- ZnSe(110) (F-43m)/CaCd2Sb2(0001) (P-3m1) heterojunction: r2SCAN+rVV10 with HSE06 band edges valence offset (film less substrate) -1.69 eV, conduction offset (film less substrate) 0.0717 eV
- InGaAs (50% In)/In0.25Al0.75As0.8125Sb0.1875 heterojunction, strained to InAs0.156P0.844 (001): HSE06+SOC electron barrier from the first layer into the second 0.832 eV, hole barrier from the first layer into the second 0.171 eV, calculated first layer's gap 0.593 eV, calculated second layer's gap 1.60 eV
- ML WS2 on an Au(110) electrode: r2SCAN+rVV10 with HSE06 band edges (remark: this method failed a lab check: a barrier's change between two contacts, against spectra) electron barrier 0.621 eV, hole barrier 1.45 eV
- Ti(0001) (P63/mmc)/BaSb2O6(10-11) (P-31m) stack: r2SCAN+rVV10 shortest distance across 1.93 Å, interface dipole 0.127 eV